Formula & Symmetry & Case & Theory & Remark & Result \\
\hline
supported Zn2 cluster on low-cristobalite SiO$_2$(101) covered with OSiMe3 at 2.4 groups/nm² and OH at 2.4 groups/nm² & - & lowest-energy geometry found, no chemical reaction with the support & GGA-PBEsol & the same calculation in r2SCAN+rVV10 missed its lab check; an atom lies within the surface; may include a change of the surface itself; includes the cost of raising sunken adatoms to the surface; a cluster changed between flat and heaped in this method; the flat form isn't level & binding energy per atom against isolated adatoms (positive if bound) 0.08 eV; energy to detach one atom as an isolated adatom 0.16 eV \\
protonolysis reaction InCl$_3$ + (CH$_3$)$_3$CNH$_2$ → In((CH$_3$)$_3$CNH)Cl$_2$ + HCl in the gas phase & - & - & ωB97X-D3(BJ) & - & reaction entropy at 298 K and 1 bar -14.0 J/(mol K); zero-point contribution to the reaction enthalpy -13.2 kJ/mol \\
vacancy of B beside O on N's site in free-standing monolayer h-BN & - & - & HSE06 hybrid DFT & the conduction band edge is a weakly bound state; such values missed their lab check & transition level below conduction band (0/-1) 2.77 eV \\
hydroxyl-terminated wurtzite ZnO(0001) with bridging OH at a surface density of 5.6 nm⁻² & - & Sn atom (in C5H14NOSn; bonded to O, C and N, and to 2 O of the surface) of the adsorbed product of the step O-Sn(iPr)(NMe2)2* + H2O → O-Sn(iPr)(NMe2)(OH)* + HNMe2 (earlier: Sn(iPr)(NMe2)3 binds at O-H and loses NMe2 as HNMe2), areal coverage of 0.92 per square nanometer & PBEsol ΔSCF on r²SCAN+rVV10 geometries & its lab check passed, but had no case like this; the slab has an unscreened polarization field; the slab's own field lowers the top's lines by roughly 0.2 eV against the substrate's; its calibration, in a metal, may not carry over; the product may have lower forms & core-level Sn 3d5/2 binding energy (from the vacuum level of the adsorbate-free surface, calibrated to one measured line) 489.13 eV \\
($\bar{1}$11) facet of monoclinic HfO$_2$ hydroxylated to 2.3 terminal and 2.3 bridging OH sites per nm² & - & band of the antisymmetric Hf-O stretch of O bonded to three Hf and Mo (mixed with the Hf-O stretch of O bonded to Hf and Mo; Mo-O stretch of O bonded to three Hf and Mo; one mode per cell) at the reacting site before the step O-MoO2Cl* + H2O → O-MoO2(OH)* + HCl (earlier: MoO2Cl2 binds at O-H and loses Cl as HCl), 1.3 nm² surface cell & r²SCAN+rVV10 & not checked against measurements; less sure, as it couples to atoms that were held & infrared intensity (per cell, field normal to the surface) 0.0 km/mol \\
c-Si & - & Te substitutional next to an In substitutional ($\mathrm{Te_{Si}}$–$\mathrm{In_{Si}}$), lowest-energy configuration for each charge state & HSE06 hybrid DFT & - & change in formation energy at a hydrostatic volume change of -1.5% (charge 0) 207 meV; change in formation energy at a hydrostatic volume change of +1.5% (charge 0) -204 meV; change in formation energy at -1% strain under uniaxial stress along [110] in the most favourable orientation (charge 0) 53 meV; change in formation energy at +1% strain under uniaxial stress along [110] in the most favourable orientation (charge 0) -120 meV \\
a single Cl adatom on Al(100) & - & - & r²SCAN+rVV10 & - & distance to the nearest Al atom (at the easiest hop's saddle) 2.21 Å; height above the clean surface's outermost atom (at the easiest hop's saddle) 2.05 Å; magnitude of its Hirshfeld spin moment (at the easiest hop's saddle) 0.00 μB \\
Re6 cluster adsorbed on clean AlN(10$\bar{1}$0) & - & minimum-energy surface-parallel geometry & r²SCAN+rVV10 & the flat form isn't level & shortest Re-Re distance within the cluster 2.24 Å; shortest distance to a surface N atom 1.96 Å; net Bader charge on the cluster -0.37 e; net Hirshfeld spin moment on the cluster 4.1 μB; adhesion energy against the free cluster frozen in this shape (positive if bound) 13.52 eV \\
SiH2I2 adsorbed on bare Pt(111) & - & coverage 0.94 per nm², reacted: split into SiH (on Pt), H (on Pt) and 2 × I (on Pt), 1 Si-H and 2 I-Si bonds opened & r²SCAN+rVV10 & - & net Bader charge on the adsorbate's original atoms 1.74 e; work function change on adsorption -1.10 eV \\
(2×1)-reconstructed Ge(100) surface with each dimer atom capped by a single H & - & band of the twist of CH2 bonded to C and N (one mode per cell) at the reacting site after the step Ge-H* + Hf(NEtMe)4 → Ge-NEtMe* + HfH(NEtMe)3, 1.3 nm² surface cell & GGA-PBEsol & not checked against measurements; the product may have lower forms & infrared intensity (per cell, field normal to the surface) 0.1 km/mol \\
In-Ga-O in the amorphous phase (In:Ga at. ratio 1:2) & - & Ga atom (bonded to 4 O; 3.53 Å from the defect) at an O vacancy with one H 3.4 Å away (charge +1; as H on metal; the missing O was bonded to 1 In and 3 Ga; the metals nearest to the vacant site are Ga at 1.8 Å, Ga at 2.0 Å, Ga at 2.2 Å, In at 2.7 Å and Ga at 3.3 Å) & LAK on r²SCAN geometries & such values missed their lab check; a learned potential made the glass & quadrupole coupling C_Q of ⁷¹Ga 26.6 MHz \\
alpha-Al$_2$O$_3$ & R$\bar{3}$c & O-site Se ($\mathrm{Se_{O}}$), defect charge +4, off-center Se resembling an interstitial next to a vacancy, scattering by free carriers excluded, 1e20 defects per cm³, mean over crystal directions & r²SCAN + T-matrix and Boltzmann transport & this method missed its lab check on dopants that give free carriers & lattice thermal conductivity at 300 K (with only the defect's mass change) 32.5 W/(m K) \\
α-quartz GeO$_2$ & P3$_1$21 & Ge-site P ($\mathrm{P_{Ge}}$), charge +1, C2 symmetry, local vibrational mode: the highest of 9 & r2SCAN meta-GGA & its lab check passed, but had no case like this & harmonic wavenumber 1088 cm-1 \\
In-Zn-O in the amorphous phase (In:Zn at. ratio 1:3) & - & O atom (bonded to 5 Zn; 3.78 Å from the defect) at an O vacancy (charge 0; the missing O was bonded to 2 In and 1 Zn; nearest metals Zn at 1.2 Å, In at 1.9 Å, In at 2.1 Å, Zn at 3.2 Å and Zn at 3.4 Å) & HSE06 on r²SCAN geometries & such values missed their lab check; a learned potential made the glass & quadrupole coupling C_Q of ¹⁷O 2.93 MHz \\
zinc-blende GaAs & - & W in an interstitial position ($\mathrm{W_{i}}$), total magnetic moment 2 μB for q = +2 and 1 μB for q = +1 & HISS & such values missed their lab check & relaxation energy (charge +2, from the geometry of charge +1) 0.19 eV; Huang Rhys factor (charge +2, from the geometry of charge +1) 14; effective phonon energy (charge +2, along the +2/+1 configuration coordinate) 13 meV; relaxation energy (charge +1, from the geometry of charge +2) 0.19 eV; Huang Rhys factor (charge +1, from the geometry of charge +2) 12; effective phonon energy (charge +1, along the +2/+1 configuration coordinate) 14 meV \\
Co & Fm$\bar{3}$m & Ar in an interstitial position ($\mathrm{Ar_{i}}$), ferromagnetic, a further low-energy configuration, Ar takes over an Co site and displaces the original Co atom, Ar surrounded by 13 Co, host Co pushed off the lattice sites, 0.08 Å from the nearest ideal Co position & RPBE & - & Bader charge of Ar -0.18 e; Bader volume of Ar 14.2 Å³; magnetic moment of Ar 0.04 μB; change in total magnetic moment from the perfect crystal -1.5 μB \\